When an O atom (neighbours Zn at 1.96 Å (which has 4 O), In at 2.10 Å (4 O), In at 2.28 Å (5 O), In at 2.33 Å (5 O); 2.72 Å from the defect) at an O vacancy (charge +1; the missing O was bonded to 4 In; nearest metals In at 2.2 Å, In at 2.3 Å, In at 2.5 Å, In at 2.5 Å and Ga at 3.5 Å) in low-density a-InGaZnO₄ (ρ = 5.53 g/cm³) is calculated with HSE06 on r2SCAN geometries (remark: a learned potential made the glass; this form is never the stable one in HSE06), the s-projected atomic spin population (PAW sphere) is 0.007 electrons and the p-electron spin moment of the atom within its PAW sphere is 0.048 electrons.